r2SCAN meta-GGA run on KNa11 (P6/mmm) finished: bandwidth of hyperbolic dispersion = 0.00 eV, mean interband ε″ (800–2500 nm) = 2.1
r2SCAN meta-GGA run on V2Ni5Ir2 (P-1) finished: interband imaginary permittivity ε″ at 3 eV = 22, interband imaginary permittivity ε″ at 5 eV = 6.9
r2SCAN meta-GGA run on Ga9Ag2Ca3 (Immm) finished: maximum ρλ over the transport axes = 48.5 ×10⁻¹⁶ Ω m²
r2SCAN meta-GGA run on Mg2RhPt3Si4 (P-4m2) finished: L* value = 78, a* (CIELAB colour) = 2, CIE b* = -1, metric chroma C*ab = 3